single Ag adatom on 3% biaxially tensile-strained Cu(111) / r2SCAN+rVV10 / d<sub>min</sub>(adatom–Cu) at the saddle point of the lowest-energy hopping path 2.48 Å / height above the topmost atom of the clean surface at the saddle point of the lowest-barrier hop 2.01 Å / Bader charge at the transition state of the lowest-barrier hop -0.01 e / magnitude of the Hirshfeld atomic spin population N↑ − N↓ of the adatom at the easiest hop's saddle point 0.00 Bohr magnetons
Pt on Si's site near the interface of HfO2/SiO2 on Si0.75Ge0.25(001) strained to Si, 3.1 Å into the Si0.75Ge0.25 from interface 1, the upper (001) face of Si0.75Ge0.25 against SiO2 / r2SCAN (remark: one site in one model) / 0/-1 trap level above the Si<sub>0.75</sub>Ge<sub>0.25</sub> valence band edge 0.32 eV
4H-SiC, nearest-neighbor Be<sub>Si</sub>–Ti<sub>Si</sub> pair, 4H polytype, charge -1, spin 1/2, on the hexagonal site of Si and the quasi-cubic site of Si, about C1 symmetry, nucleus: Ti with 4 C at 1.95 to 2.06 Å, part of the defect, 4.42 Å from the atom with the most spin / DD-PBE0 on HSE06 geometries (remark: transition-metal guests' couplings missed their lab check) / ⁴⁷Ti isotropic hyperfine coupling constant -0.11 MHz / axial component of the ⁴⁷Ti hyperfine tensor, (A∥ − a<sub>iso</sub>)/2 -0.58 MHz
[Zr(C<sub>6</sub>H<sub>8</sub>N<sub>3</sub>O<sub>2</sub>)(OH)<sub>3</sub>(H<sub>2</sub>O)] in aqueous solution, capped octahedral, singlet, ligand bound by 1 amine N, 1 carboxyl O and 1 ring N, protonated at ring N; ligand, in any protonation state: L-histidinate / ωB97M-V/SMD//B3LYP-D4 with 12 explicit outer waters / total IAO charge on the outer water molecules -0.21 e
diamond-cubic Ge (space group Fd-3m), Hg on Ge's site, at the measured lattice, charge -1, spin 1/2, about Cs symmetry, nucleus: Ge with 4 Ge at 2.44 to 2.46 Å, 6.23 Å from the atom with the most spin, mean of 2 alike / r2SCAN on HSE06 geometries (remark: probably depends on the cell's size; sensitive to the k-mesh) / Voronoi spin population of the atom 0.029 electrons
wurtzite ZnO (space group P63mc), In on Zn's site next to N on O's site, charge 0, C3v symmetry, local vibrational mode: the 2nd highest of 2, 2-fold degenerate / RPBE at r2SCAN's lattice (remark: its lab check passed, but had no case like this) / harmonic frequency 619 cm-1
sinoite (Si<sub>2</sub>N<sub>2</sub>O), point defect Cr<sub>Si</sub>, charge -2, spin 2, about C1 symmetry, nucleus: Si with 1 O at 1.65 Å and 3 N at 1.65 to 1.76 Å, 3.03 Å from the atom with the most spin / PBEsol on HSE06 geometries / Voronoi spin population of the atom 0.019 electrons
δ-ZnCl<sub>2</sub> cut to expose its (100) plane, reaction Zn(tfac)2* → Zn vacancy + Zn(tfac)2(g) (tfac = trifluoroacetylacetonate) at a top Zn atom (originally bonded to 4 Cl), 1.82 nm² cell / rev-vdW-DF2//r2SCAN+rVV10 (remark: not checked against measurements; a state may be metastable) / ΔE<sub>des</sub> of the etch product 1.46 eV
gaseous SeMe(OSiMe3), name: methyl(trimethylsiloxo)selenium / CCSD(T)//ωB97X-D3(BJ) (remark: not checked against measurements; spin-contaminated) / VDE of the anion 2.60 eV
α-MoO<sub>3</sub> (space group Pnma, no. 62), point defect B<sub>Mo</sub>, in the growth that favours it most, with chemical potentials relative to the elements of -4.79 eV for B and -4.98 eV for Mo / r2SCAN+rVV10 with HSE06 band edges (remark: not checked against measurements) / formation energy at the VBM for charge state +2 1.47 eV / formation energy at the VBM for charge state +1 2.10 eV / formation energy at the VBM for charge state 0 4.09 eV / formation energy at the VBM for charge state -1 6.55 eV / formation energy at the VBM for charge state -2 9.93 eV / formation energy at the VBM for charge state -3 11.65 eV
wz-AlN with Si and compensating vacancies on 6.25% and 2.08% of the cation lattice sites, respectively, (0001) film at +2% biaxial strain, one quasi-random Al44Si3N48 cell, uniform polarization reversal through the layered hexagonal structure / LDA (remark: not checked against measurements) / energy barrier to polarisation reversal, ΔE<sub>b</sub> 238.3 meV per formula unit / total energy change on polarization reversal with the dopant configuration frozen -0.3 meV per formula unit / c-axis spontaneous polarization, half the polarization change on switching 127.6 μC/cm2
amorphous InGaZnO4 of low density (4.75 g/cm³), Zn atom (bonded to 4 O; 3.42 Å from the defect) at an O vacancy holding one H (charge -1; as H on metal; the missing O was bonded to 2 In, 1 Ga and 1 Zn; nearest metals In at 1.7 Å, Ga at 2.0 Å, In at 2.4 Å, Zn at 2.7 Å and Zn at 3.4 Å) / r2SCAN (remark: not checked against measurements; a learned potential made the glass; it may ionize in a larger cell; metals trap two of the electrons, and in HSE06 such forms are almost never as stable as charge +1; without the cell's charged background, about 0.2 eV higher per unit of positive charge; with the core hole its sign may differ) / Zn 1s XPS binding energy shift (initial-state approximation) referenced to the mean of all Zn sites in the defect-free film 0.35 eV / ΔE<sub>B</sub>(Zn 1s, initial state) with respect to the same site in the defect-free cell -0.06 eV
NbAl<sub>3</sub> (space group I4/mmm, no. 139), solute In atoms, rich limits set by the pure elements or spontaneous vacancies, ignoring other compounds / r2SCAN (remark: this method missed its lab check) / Nb-rich equilibrium activation enthalpy of diffusion via V_Al, with its most stable site as the zero of energy 2.66 eV / activation energy for Al-vacancy-mediated diffusion at equilibrium under Al-rich conditions, referenced to the most stable site 3.30 eV
GaAs (space group F-43m, no. 216), substitutional Si on the As site at the As core of a Lomer dislocation, Burgers vector 1/2⟨110⟩, line along ⟨110⟩, glide plane (001), core structure: 5/7 ring, one defect per 16.0 Å of line / HSE06 on r2SCAN geometries (remark: the same calculation in r2SCAN missed its lab check in Si; includes the potential of a charged line, which depends on the cell; the crystal between the cell's cores is strongly sheared) / segregation energy to the dislocation for charge state -1, sign chosen so that positive means attraction 0.83 eV
amorphous Ta<sub>2</sub>O<sub>5</sub> with 4.7 OH groups per square nanometer, reaction O-H* + O-Hf(NMe2)3* → (O)2Hf(NMe2)2* + HNMe2 (later ligand exchange; following O-H* + Hf(NMe2)4 → O-Hf(NMe2)3* + HNMe2; the grafted Hf is bonded to one O and one OH of the surface), 1.27 nm² cell / HSE06-D3(BJ)//r2SCAN+rVV10 (remark: r2SCAN+rVV10 missed its lab check on barriers; one patch of a glass that a learned potential made; the path ends above the lowest product, and the step's own rise may be far lower; the starting surface has a lower form) / overall reaction barrier, maximum energy rise from any state to a subsequent state, including product desorption 1.83 eV
a bilayer of PtSSe (S-Pt-Se from the bottom) on ZrS2 midway between AbC AbC and AbC BcA stacking, sites lettered from the bottom, anions in capitals, strained to a common lattice / HSE06-D3(BJ) on r2SCAN+rVV10 geometries (remark: not checked against measurements) / potential step ΔV (upper minus lower vacuum) 741.7 mV
IrSi (space group Pnma, no. 62), I<sub>i</sub> diffusion, at rest I takes a site of Si and pushes that atom out, at the highest saddle for diffusion in three dimensions, I next to 4 Ir and 4 Si, host Ir/Si displaced off the lattice sites / r2SCAN / smallest ħω of the three localized I modes in a rigid host lattice 16 meV / I vibrational energy ħω (middle of three modes, frozen host lattice) 19 meV / vibrational quantum hν of I in a rigid host (stiffest of three modes) 29 meV
the reaction Co(CO)4* → Co(CO)3* + CO* on Co/Si-terminated CoSi(100) precovered with 2.6 N(CH3)2 per nm², 1.17 nm² cell / rev-vdW-DF2 (remark: this method missed its lab check on clean surfaces' barriers; an adsorbed state may be short-lived; it may split as it lands; the barrier may be too high, as the path starts above the reactants' lowest state; the saddle is mainly another motion than the bond's breaking) / transition-state energy relative to the adsorbed reactant 0.46 eV
monoclinic HfO2 (space group P21/c), Ti on Hf's site next to a vacancy of O, on the O site with 3 Hf neighbours at a mean 2.08 Å, net spin 1 μB at charge +1 and 2 μB at charge 0 / HSE06 (remark: the host also self-traps holes; such values missed their lab check) / PL band width W(0 K) for hole capture by the 0 state 0.50 eV
gaseous Sc(CH3NC(CH2)NCH3)(Me-amd)2, Me-amd: N,N'-dimethylacetamidinate / ωB97M-V//ωB97X-D3(BJ) / multiplicity of the most stable spin state 2
Mo (space group Im-3m, no. 229), cleavage fracture on a (100) plane decorated with Se_Mo substitutional defects, 2.52 Se per nm² or 1 per 4 primitive cells of the plane, neutral cell, cut between atomic planes 1.58 Å apart, with Se in the crystal before cleaving / r2SCAN (remark: r2SCAN probably overstates the clean faces' magnetism) / Bader charge on Se -0.82 e / shortest selenium-molybdenum distance 2.742 Å / expansion perpendicular to the sheet 0.01 Å
HfZrO4 (space group Pc), Al on Hf's site next to N on O's site, polar orthorhombic phase, Hf and Zr in alternate (001) planes, charge +1, spin 1/2, on the O site with 2 Hf and 1 Zr at a mean 2.11 Å, about C1 symmetry, nucleus: Zr with 6 O at 2.03 to 2.22 Å and 1 N at 2.36 Å, 2.36 Å from the atom with the most spin / PBEsol on HSE06 geometries (remark: the isotropic part lacks core polarization) / axial hyperfine parameter b of ⁹¹Zr (defined by A∥ = a + 2b) 0.36 MHz
amorphous oxide of In and Zn in the atomic ratio 1:1, O atom (bonded to 3 In and 1 Zn at 1.94 to 2.42 Å), defect-free, quenched sample 5 / r2SCAN (remark: such values missed their lab check; a learned potential made the glass) / NQCC C_Q for ¹⁷O 4.21 MHz / η<sub>Q</sub> 0.84
the aqueous cleavage of the Si-O bond of Si(OSiH3)3-OH (a cluster model of SiO2) by water (helped by H2PO4⁻), 3 further explicit waters, etchant at 1 mol/L, associative path / PBE0-D3(BJ)/SMD//B3LYP-D4 (remark: this method missed its lab check) / maximum Gibbs energy rise from the reactants or any minimum to a later transition state at 25 °C 58.4 kJ/mol / log10 k (Eyring, per bond, k in s⁻¹, 25 °C, 1 M etchant) 2.6